gas-phase dissociation NbF4(OiPr)⁻ → NbF3(OiPr)⁻ + F / ωB97M-V//ωB97X-D3(BJ) (remark: not checked against measurements) / E_diss at 0 K: 5.68 eV
α-cristobalite SiO2(101) surface with 4.9 single silanol groups per nm², band of the symmetric N-C stretch of CH3 bonded to N (the lower in wavenumber of 2 such; one mode per cell) at the reacting site after the step Hf-O-H* + SiH(NMe2)3 → Hf-O-SiH(NMe2)2* + HNMe2 (earlier: HfCl4 binds at O-H and loses Cl as HCl, then H2O replaces the grafted group's Cl with OH, releasing HCl (three times)), in-plane cell area of 1.6 nm² / PBEsol (remark: not checked against measurements; the product may have lower forms) / per-cell infrared absorption intensity for light polarized normal to the surface: 3.7 km/mol
wurtzite GaN, defect pair of a vacancy on the Ga sublattice and a Si dopant on a Ga site, total magnetic moment 1 μB for q = +1 and 2 μB for q = 0 / r2SCAN (remark: the spin is unsure; may be a broken-symmetry spin state; such energies were too low in their lab check) / vertical emission energy for radiative capture of an electron by the defect in charge state +1: 1.65 eV / vertical optical transition energy for electron ionization at q = 0: 2.34 eV / vertical photoionization energy for hole emission from charge state +1: 0.71 eV
bare Cu2O(111), C atom (in C4H10Ga; bonded to 3 H and C; one of 2 alike) of reacted GaEt3 (split into C4H10Ga (on O) and C2H5CuO (with CuO from the slab, with no bond to the surface)), coverage 0.81 per nm² / r²SCAN ΔSCF on r²SCAN+rVV10 geometries (remark: not checked against measurements; another termination may be more stable; the surface is metastable, as it has a lower form; includes a rearrangement of the slab; other products may be lower) / C 1s binding energy shift relative to C bonded to 3 H and C in gas-phase GaEt3: -0.79 eV / initial-state part of the C 1s shift (relative to C bonded to 3 H and C in gaseous GaEt3): 0.85 eV / C 1s CLS, final-state part, vs. C bonded to 3 H and C in GaEt3(g): -1.64 eV
C on Si's site with added H near the interface of SiO2 on the polar faces of 4H-SiC, 1.4 Å into the 4H-SiC from interface 2, the C face, (000-1), of 4H-SiC against SiO2 / HSE06 (remark: one site in one model; includes a wider rearrangement of the stack; its depth differs with its charge; not checked against measurements) / detachment energy of hydrogen as a free atom, with the charge state staying at +2: 1.80 eV / binding energy with respect to free atomic hydrogen (positive when bound) for EF at the valence band edge of 4H-SiC: 2.94 eV
monoclinic ZrO2 (#14), Tc dopant on a Zr site, charge -1, spin 1, about C1 symmetry, nucleus: Zr with 7 O at 2.05 to 2.27 Å, 3.18 Å from the atom with the most spin / DD-PBE0 on HSE06 geometries (remark: not checked against measurements) / CQ(⁹¹Zr): -19.6 MHz
outward diffusion of H at the Si/Ti-terminated C54-TiSi2(131) surface, axes chosen so that a < b < c, 1.4 hydrogen atoms per square nanometre, from its most stable site down to 2.15 Å below to its most stable site on the surface / rev-vdW-DF2 (remark: not checked against measurements) / overall electronic energy barrier (w/o ZPVE): 0.19 eV / ZPE correction to Ea: -0.06 eV / pre-exponential factor at 300 °C: 1.1e+13 s⁻¹
2H-MoS2 (P63/mmc) substitutionally doped with niobium to 5.8×10²⁰ cm⁻³ (3.12% of the molybdenum sites), ordered uncharged dopants in a bulk layered crystal, r2SCAN+rVV10-optimized lattice of the undoped material, spin-orbit effects ignored / HSE06 on r²SCAN+rVV10 geometries (remark: not checked against measurements) / Fermi level position below the valence band maximum: 0.325 eV / CBM position above EF: 1.725 eV
one adsorbed Nb atom on the bare (110) surface of NiAl / transition-state theory on r²SCAN+rVV10 (remark: this method missed its lab check on barriers) / single-path hopping rate in the second most favorable direction at 25 °C: 0.19 s⁻¹ / single-path hopping rate in the second most favorable direction at 100 °C: 96 s⁻¹ / single-path hopping rate in the second most favorable direction at 250 °C: 120000 s⁻¹ / single-path hopping rate in the second most favorable direction at 400 °C: 6e+06 s⁻¹
Te_P in free-standing monolayer phosphorene / r²SCAN+rVV10 + spin-orbit coupling (remark: depends on the cell's size; such values missed their lab check) / (-/0) CTL above the VBM: 1.15 eV / (-/0) CTL below the CBM: -0.12 eV / ε(0/-1) vs. vacuum: -4.05 eV
Ge-I, Sb–vacancy pair, at the measured lattice, charge -2, spin 1/2, about Cs symmetry, nucleus: Ge with 4 Ge at 2.45 to 2.46 Å, 4.28 Å from the atom with the most spin, mean of 2 alike / r²SCAN on HSE06 geometries (remark: probably depends on the cell's size; the isotropic part lacks core polarization) / ⁷³Ge isotropic HF parameter a: -3.77 MHz / ⁷³Ge dipolar hyperfine constant T (A∥ = a_iso + 2T): -1.16 MHz
gas-phase insertion reaction of SiCl2 with Ti(CH3)Cl3 giving Ti(SiCl3)(CH3)Cl2 / CCSD(T)//ωB97X-D3(BJ) (remark: the same calculation in ωB97M-V missed its lab check on transition metals' reaction enthalpies) / 298 K reaction enthalpy: -51.0 kJ/mol